First-principles data

Q: What does optB88-vdW//r2SCAN+rVV10 give for the reaction O-H* + Hf(MeCp)2Me(OMe) → O-Hf(MeCp)2(OMe)* + CH4 (Hf(MeCp)2Me(OMe) = methoxo(methyl)bis(methylcyclopentadienyl)hafnium) at a full inhibitor layer of ethanol (bound by EtOH + OH* → C2H5O* + H2O; 5.9 per nm²) on a-HfO2 with an OH site density of 6.7 sites/nm² (surface cell area 1.19 nm²) (remark: not checked against measurements; a higher saddle may lie on the way; a surface atom is drawn up, over an unknown barrier; an unconfirmed saddle; one patch of a glass that a learned potential made)?
A: The transition-state energy (relative to the separated reactants) is 2.23 eV, the activation barrier (from the adsorbed state) is 3.37 eV and the shift of the transition-state energy by the inhibitor (inhibited less uninhibited surface, each at its best site) is 2.88 eV.

Q: What does rev-vdW-DF2//r2SCAN+rVV10 give for the reaction Hf(NMe2)4 → C8H23HfN4* + H* (by C-H scission; Hf(NMe2)4 = tetrakis(dimethylamido)hafnium) at a full inhibitor layer of octylphosphonic acid (bound by OctPO3H2 → PC8H18O3* + ½ H2; 5.4 per nm²), less one molecule per cell, on bare W(110) (1.48 nm² cell) (remark: not checked against measurements; from a constrained structure, not a true saddle; the inhibitors move aside, over an unknown barrier; the reference layer relaxed to a lower form)?
A: The transition-state energy (relative to the separated reactants) is 6.51 eV, the activation barrier (from the adsorbed state) is 6.99 eV and the shift of the transition-state energy by the inhibitor (inhibited less uninhibited surface, each at its best site) is 9.55 eV.

Q: What does r2SCAN+rVV10 give for the reaction [C6H5O3P]H* + Ru(EtCp)2 → [C6H5O3P]Ru(EtCp)* + EtCpH (Ru(EtCp)2 = bis(ethylcyclopentadienyl)ruthenium) at a full inhibitor layer of phenylphosphonic acid (bound by PhPO3H2 → PC6H6O3* + ½ H2; 1.9 per nm²) on bare Ru(0001) surface (surface cell area 1.57 nm²) (remark: not checked against measurements; from a constrained structure, not a true saddle)?
A: The transition-state energy (relative to the separated reactants) is 0.01 eV and the activation barrier (from the adsorbed state) is 1.26 eV.

Task: estimate the optB88-vdW//r2SCAN+rVV10 result for the reaction O-[C6H11]* + HfCl4 → O-HfCl3* + [C6H11]Cl at a full inhibitor layer of 3-hexyne (bound by hexyne + H* → C6H11*; 3.1 per nm²), less one molecule per cell, on O-terminated TiN(111) with 1 ML O on the sites of the next N layer and H on 1/3 of the O atoms (surface cell area 1.62 nm²) (remark: not checked against measurements; from a constrained structure, not a true saddle).
Answer: transition-state energy (relative to the separated reactants) 3.12 eV and activation barrier (from the adsorbed state) 3.81 eV

Task: estimate the ωB97M-V//r2SCAN+rVV10 result for the reaction O-[C3H9Si]* + ZrCp(NMe2)3 → O-Zr(C5H5)(NMe2)2* + [C3H9Si]NMe2 (ZrCp(NMe2)3 = (cyclopentadienyl)tris(dimethylamido)zirconium) at a full inhibitor layer of (dimethylamino)trimethylsilane (bound by SiMe3(NMe2) + H* → SiC3H9* + C2H7N; 2.8 per nm²), less one molecule per cell, on a-SiO2 with an OH site density of 4.1 sites/nm² (surface cell area 1.45 nm²) (remark: not checked against measurements; a higher saddle may lie on the way; from a constrained structure, not a true saddle; one patch of a glass that a learned potential made; the slab has a lower form).
Answer: transition-state energy (relative to the separated reactants) 1.78 eV and activation barrier (from the adsorbed state) 2.61 eV

Q: What does optB88-vdW//r2SCAN+rVV10 give for the reaction Ru(chd)(CO)3 → Ru(CO)3* + chd* (Ru(chd)(CO)3 = tricarbonyl(1,3-cyclohexadiene)ruthenium) at a full inhibitor layer of acetylacetone (enol) (bound by Hacac → C5H7O2* + ½ H2; 2.7 per nm²) on bare Cu(111) surface (surface cell area 1.48 nm²) (remark: not checked against measurements; from a constrained structure, not a true saddle; the inhibitors move aside, over an unknown barrier)?
A: The transition-state energy (relative to the separated reactants) is 0.38 eV, the activation barrier (from the adsorbed state) is 0.87 eV and the shift of the transition-state energy by the inhibitor (inhibited less uninhibited surface, each at its best site) is 1.00 eV.